First-principles data

Crystal & System & Method & Shortest C–In separation, defect charge -1 [Å] & Magnitude of the C displacement from its lattice site for defect charge -1 [Å] \\
\hline
ZB indium arsenide & C$_\text{As}$ defect & HSE06 & 2.25 & 0.01 \\